DFT results

With r²SCAN, we obtain for LuSF (R-3m) an incompressibility of 91 GPa.